HgMn₄SeTe₄ (space group I-4, tetragonal) was studied in PBEsol+SOC (remark: not the ground state), where its net magnetic moment equals 1.99 μB per atom.
Within PBEsol+SOC, FeI₄Na (space group I-4, tetragonal) (remark: not the ground state) is found to have a net magnetic moment of 0.82 μB per atom.